Simulation summary

Crystal, Symmetry, Case, Method, LTC in the direction of easiest heat flow at 1000 K from the phonon Boltzmann equation at the r2SCAN level [W m-1 K-1], "Tr(κL)/3 of the isotopically pure material at 1000 K (BTE, r2SCAN functional) [W m-1 K-1]", "Four-phonon contribution to the total scattering rate of heat-carrying phonons at 1000 K (BTE, r2SCAN) [%]", "Phonon mean free path at 50% cumulative lattice thermal conductivity at 1000 K (BTE, r2SCAN) [nm]", Phononic thermal conductivity κph parallel to the crystallographic a axis at 1000 K from the BTE at the r2SCAN level [W m-1 K-1], b-axis κl at T = 1000 K obtained by solving the BTE with the r²SCAN functional [W m-1 K-1]
Zn2GeSiN4, P2_1, temperature: 1000, DFT (r2SCAN), 12.66, 11.45, 11.2, 112.8, 10.38, 12.66